Calculated properties

At the optB86b-vdW level, a bilayer of α-In2Se3-type Ga2S3 (fourfold side down) on α-In2Se3-type Ga2S3 (fourfold side up) in AcBbA CbBaC stacking (sites lettered from the bottom, anions in capitals) (remark: not checked against measurements; sensitive to the choice of valence shells) shows an energy relative to AcBbA BaAcB stacking of -2.50 meV per unit cell and an interlayer spacing between the facing atomic planes of 3.101 Å.

According to ωB97M-V//ωB97X-D3(BJ), gaseous Pt(PF3)3 (name: tris(trifluorophosphine)platinum) has a Pt 5d share of the orbital emptied by vertical ionization of 42 %, a P 3p share of the orbital emptied by vertical ionization of 21 %, a P 3s share of the orbital emptied by vertical ionization of 18 %, a F 2p share of the orbital emptied by vertical ionization of 12 %, a share of the orbital emptied by vertical ionization that lies outside the free atoms' occupied shells of 6 % and a root-mean-square radius of the orbital emptied by vertical ionization of 1.9 Å.

At the DD-RSH-CAM level, B-site C in monoclinic Al7BN8 (Cm, no. 8) (an ordered alloy) shows a distance from the C atom to its nearest neighbour, N (charge +1) of 1.40 Å, a displacement of the C atom from the lattice site (charge +1) of 0.54 Å, a distance from the C atom to its nearest neighbour, N (charge 0) of 1.48 Å, a displacement of the C atom from the lattice site (charge 0) of 0.46 Å, a distance from the C atom to its nearest neighbour, N (charge -1) of 1.54 Å and a displacement of the C atom from the lattice site (charge -1) of 0.96 Å.

At the ωB97M-V//ωB97X-D3(BJ) level, the gas-phase dissociation InMe(NMe2)2⁺ → InMe(NMe2) + NMe2⁺ (remark: not checked against measurements; a ground state's spin is unsure; the ion is taken intact, though it has a lower isomer) shows a dissociation energy at 0 K of 4.36 eV.

At the PBE0-D3(BJ)//ωB97X-D3(BJ) level, gaseous CFCl2I (name: dichlorofluoroiodomethane) shows a vertical ionization energy of 9.86 eV and an adiabatic ionization energy of 9.74 eV.

At the ωB97M-V//ωB97X-D3(BJ) level, the gas-phase dissociation Sn(OH)(dmamp)⁻ (rearranged) → Sn(dmamp) + OH⁻ (dmamp: 1-dimethylamino-2-methyl-2-propoxo) (remark: not checked against measurements) shows a dissociation energy at 0 K of 2.51 eV.

At the r²SCAN+rVV10 level, one He atom in Nb2O5 glass (at one cell's bottleneck, in a ring of 7 Nb and 7 O atoms, centred 1.98 Å from the nearest atom of the undisturbed glass, closest contact He to O 2.12 Å, at the transition state) (remark: a learned potential made the glass) shows a harmonic wavenumber of the guest with the glass held still (highest mode) of 650 cm-1 and a harmonic wavenumber of the guest with the glass held still (2nd highest mode) of 480 cm-1.

At the r²SCAN level, F-43m GaAs containing 6.9×10²⁰ cm⁻³ of Si_As defects (3.12% of As sites) (periodic array of neutral dopants, at the undoped r2SCAN lattice, site symmetry -43m) (remark: not checked against measurements) shows a mean nearest-neighbor distance of Si of 2.380 Å, a displacement of Si from the lattice site of 0.00 Å and a mean nearest-neighbor distance of the replaced atom in the undoped host of 2.454 Å.

According to r²SCAN+rVV10, As-site Y in monoclinic As2Se3 (C2/m, no. 12) (on the 4i site with 6 Se neighbours at a mean 2.68 Å) (remark: this charge state isn't settled) has a distance from the Y atom to its nearest neighbour, Se (charge -2) of 2.77 Å and a displacement of the Y atom from the lattice site (charge -2) of 0.19 Å.

According to HSE06 on r²SCAN+rVV10 geometries, an unsupported (100) nanosheet comprising 6 cationic layers of orthorhombic Pca21-ZrO2 (polar axis c, with 4 H2O taken up on each face per 26 Å² cell) (remark: not checked against measurements; some molecules are loosely bound and turn easily; sensitive to the arrangement of H) has a magnitude of the difference between its faces' vacuum levels of 1.57 eV and a change in ionisation energy from the bare film (from the bulk band edge, mean of both faces) of -1.28 eV.

At the ωB97X-D3(BJ) level, gaseous VI2⁺ (triplet, cation of: vanadium diiodide) shows a Hirshfeld charge on the V atom of 0.61 e, a Hirshfeld charge on each I atom of 0.19 e, a Hirshfeld spin population on the V atom of 2.32 and a Hirshfeld spin population on each I atom of -0.16.

According to BEEF-vdW + harmonic transition-state theory on rescaled rev-vdW-DF2 geometries and vibrations, inward migration of atomic oxygen at the (110) surface of copper (1.8 O atoms/nm², from its most stable site on the surface to that up to 2.15 Å deep) has a log10 of the rate constant in s⁻¹ (200 °C) of -5.7, a log10 of the rate constant in s⁻¹ (300 °C) of -2.4 and a log10 of the rate constant in s⁻¹ (400 °C) of -0.1.